Calculated properties

hydroxylated m-HfO2(-111) with terminal and bridging OH coverages of 2.3 and 2.3 nm⁻², Zr atom (in C4H13N2OZr; bonded to O and 2 N, and to 2 O of the surface) of the adsorbed product of the step O-Zr(NMe2)3* + H2O → O-Zr(NMe2)2(OH)* + HNMe2 (earlier: Zr(NMe2)4 binds at O-H and loses NMe2 as HNMe2), coverage 0.76 per nm² by PBEsol ΔSCF on r²SCAN+rVV10 geometries (remark: its lab check passed, but had no case like this; its calibration, in a metal, may not carry over; the product may have lower forms; less sure for a transition metal in a compound) → core-level Zr 3d5/2 binding energy (from the vacuum level of the adsorbate-free surface, calibrated to one measured line) 185.88 eV
beta-Ga2O3 [C2/m], complex formed by Be substituting for Ga and Ti substituting for Ga (Be_Ga–Ti_Ga), charge 0, on the Ga site with 4 O at 1.84 to 1.87 Å and the Ga site with 6 O at 1.94 to 2.08 Å, atom: O with 1 Ti at 1.81 Å, 1 Be at 1.87 Å and 1 Ga at 2.03 Å, 1.8 Å from the defect by HSE06 ΔSCF on r²SCAN geometries (remark: such values missed their lab check) → core-level O 1s binding-energy shift (relative to the same site in the perfect crystal) -0.11 eV, core-level O 1s binding-energy shift (relative to the mean over O's sites in the perfect crystal) -0.35 eV
amorphous indium zinc oxide with an atomic In:Zn ratio of 1:2, interstitial H (charge 0; as H on metal; nearest metals Zn at 1.7 Å, Zn at 1.8 Å, In at 2.8 Å, Zn at 2.9 Å and Zn at 3.3 Å) by hybrid DFT (HSE06) (remark: not checked against measurements; a learned potential made the glass; the structure isn't a minimum in HSE06) → energy relative to the mean of the two neighbouring charge states (positive if this form is never stable, counting only the hydride at -1) 2.36 eV
the aqueous cleavage of the Si-P bond of SiF3-PH2 (a cluster model of phosphorus-doped silicon) by OH⁻, 3 further explicit waters, etchant at 1 mol/L, associative path by ωB97M-V/SMD//B3LYP-D4 (remark: this method missed its lab check) → Gibbs energy barrier at 25 °C (largest rise from the reactants or any minimum reached first) 56.2 kJ/mol, log10 of the Eyring rate per bond in s⁻¹ (25 °C, 1 mol/L of etchant) 3.0
the reaction Ru(C6H6)(chd)* → Ru(chd)* + C6H6* on Al-terminated RuAl(100) precovered with 4.3 C2H5 per nm², 1.61 nm² cell, chd: 1,3-cyclohexadiene by harmonic transition-state theory on RPBE//rev-vdW-DF2 (remark: the barrier may be too high, as the path starts above the reactants' lowest state; the saddle has no imaginary mode on a rigid slab; may be too fast, as any rise to the separated fragments isn't counted) → log10 of the reaction probability per collision from the gas (300 °C, if the layer doesn't block it) -41.2
Sc-doped wurtzite Zn0.67Mg0.33O with Sc on 12.5% of cation sites and charge-compensating vacancies on 6.25% of cation sites, stress-free, one quasi-random Zn23Mg16Sc6O48 cell, single domain by DFT-PBEsol (remark: not checked against measurements) → elastic constant C11 160 GPa, elastic constant C12 100 GPa, elastic constant C13 83 GPa, elastic constant C33 89 GPa, elastic constant C44 43 GPa
antipolar orthorhombic (Pbca) Hf0.5Zr0.5O2 with Se on 3.12% of the anion sites, stress-free, one quasi-random Hf16Zr16O62Se2 cell by DFT (LDA) (remark: not checked against measurements) → shortest edge of the pseudocubic cell 5.017 Å, middle edge of the pseudocubic cell 5.041 Å, longest edge of the pseudocubic cell 5.234 Å
Sr-doped tetragonal (P42/nmc) Hf0.5Zr0.5O2 with Sr on 6.25% of cation sites and compensating vacancies on 3.12% of O sites, clamped to the polar phase's (111) plane at -2% biaxial strain, in its own lowest orientation, one quasi-random Hf15Zr15Sr2O62 cell by DFT-PBEsol (remark: the same calculation in r2SCAN+rVV10 missed its lab check; the tetragonal cell is distorted, and is tetragonal only on average) → energy relative to the polar Pca21 film -36.5 meV per formula unit